DFT results

clean (110) facet of W, MoOCl4 adsorbed on a full inhibitor layer of ethanol (bound by EtOH → C2H5O* + ½ H2; 6.7 per nm²), less one molecule per cell,, 1.48 nm² supercell by optB88-vdW//r²SCAN+rVV10 (remark: not checked against measurements; the inhibitors move aside, over an unknown barrier; the reference layer relaxed to a lower form) => molecular adsorption energy (negative if bound) -3.53 eV
a-SiO2 with a surface OH coverage of 4.1 per nm², MoO2Cl2 adsorbed on a full inhibitor layer of CF3COOH (bound by CF3COOH + OH* → C2O2F3* + H2O; 3.4 per nm²), 1.45 nm² supercell by r²SCAN+rVV10 (remark: not checked against measurements; one patch of a glass that a learned potential made; the slab has a lower form) => molecular adsorption energy (negative if bound) -0.53 eV
amorphous Si3N4 film surface with NH2 and NH site densities of 4.3 and 4.3 nm⁻², respectively, PH3 adsorbed, 1.16 nm² supercell by optB88-vdW//r²SCAN+rVV10 (remark: not checked against measurements; one patch of a glass that a learned potential made; the slab has a lower form) => molecular adsorption energy (negative if bound) -0.40 eV
clean (0001) facet of Ru, trichloro(cyclopentadienyl)hafnium adsorbed on a full inhibitor layer of acetic acid (bound by AcOH → C2H3O2* + ½ H2; 7.6 per nm²), less one molecule per cell,, 1.57 nm² supercell by optB88-vdW//r²SCAN+rVV10 (remark: not checked against measurements) => molecular adsorption energy (negative if bound) -0.57 eV
TiN (100), bare, tricarbonyl(trimethylenemethane)ruthenium adsorbed on a full inhibitor layer of bis(dimethylamino)dimethylsilane (bound by SiMe2(NMe2)2 → SiC4H12N* + C2H6N*; 1.1 per nm²), 1.78 nm² supercell by rev-vdW-DF2//r²SCAN+rVV10 (remark: not checked against measurements; its electronic state is in doubt) => molecular adsorption energy (negative if bound) -0.59 eV
a-Al2O3 with a surface OH coverage of 7.2 per nm², Mo(CO)6 adsorbed on a full inhibitor layer of (dimethylamino)trimethylsilane (bound by SiMe3(NMe2) + H* → SiC3H9* + C2H7N; 2.7 per nm²), 1.11 nm² supercell by r²SCAN+rVV10 (remark: not checked against measurements; one patch of a glass that a learned potential made; the slab has a lower form) => molecular adsorption energy (negative if bound) -0.63 eV